Computed values

Within optB86b-vdW on r2SCAN geometries, W diffusing interstitially in Mo2N (dimolybdenum nitride) in I41/amd, tetragonal (remark: not checked against measurements; the host's order may not be its lowest; the perfect host can distort, which makes this less sure; a lower, rearranged form of the interstitial may be missing) is found to have a true interstitial energy above the ground-state configuration on a host lattice site of 0.29 eV.